Simulation summary

Ru5NiSi6 (space group C2/m), +2% uniaxial strain along [010], other dimensions held by r2SCAN meta-GGA → mean NN distance 2.488 Å, smallest first-neighbour distance of nickel 2.469 Å, longest Ni–X distance (X = first-shell neighbor) 2.511 Å